a fit to the RPA's screening (on r²SCAN's bands) gives CsK2P in Fm-3m, no. 225 an inverse screening radius of 1.13 Å⁻¹.